Computed values

A neutral Mg vacancy in MgPt2In3 (space group R3m) (24-atom cell, from the pure elements) was studied in PET-OMAD-S (machine-learned potential), where its formation enthalpy equals 2.25 eV. Within PBE, neutral hydrogen at an interstitial site (Hᵢ) in potassium niobate (space group Pm) (30-atom cell, from the pure elements) (remark: doubtful: it includes the strain energy of another functional's geometry) is found to have a formation enthalpy of 0.71 eV. A neutral vacant titanium site (Va_Ti) in titanium dioxide (space group C222₁) (36-atom cell, O-rich) was studied in r2SCAN, where its formation enthalpy equals 6.03 eV. Within TPSS, a neutral germanium-on-molybdenum antisite defect (Ge_Mo) (next to 3 Ge and 7 Si) in W₂Mo₂Ge₃Si₅ (space group Pm) (24-atom cell, from the pure elements) (remark: doubtful: it includes the strain energy of another functional's geometry) is found to have a formation enthalpy of 5.18 eV.